According to r2SCAN, FeIrZn in Imm2, orthorhombic has an iron 3d occupation number per atom of 6.6, a barycentre of the filled part of the Fe 3d band referenced to the Fermi energy of -3.50 eV, an iridium 5d occupation number per atom of 8.3, a barycentre of the filled part of the Ir 5d band referenced to the Fermi energy of -3.03 eV, a zinc 3d occupation number per atom of 9.9 and a barycentre of the filled part of the Zn 3d band referenced to the Fermi energy of -7.62 eV.
According to r2SCAN, Ag2BInS4 in I-4, tetragonal has a silver 4d occupation number per atom of 9.8, an Ag 4d-band center vs. VBM (occupied states) of -3.18 eV, an indium 5s occupation number per atom of 1.0, an In 5s-band center vs. VBM (occupied states) of -6.77 eV, an indium 5p occupation number per atom of 1.6 and a boron 2p occupation number per atom of 2.3.
At the r2SCAN level, Al2MgSrZn in Imm2, orthorhombic shows a zinc 3d occupation number per atom of 10, a barycentre of the filled part of the Zn 3d band referenced to the Fermi energy of -7.36 eV, an aluminum 3p occupation number per atom of 3.0 and a barycentre of the filled part of the Al 3p band referenced to the Fermi energy of -2.18 eV.
At the r²SCAN+rVV10 level, C12H14N2O in P-1, triclinic shows a nitrogen 2p occupation number per atom of 3.7 and a N 2p-band center vs. VBM (occupied states) of -4.61 eV.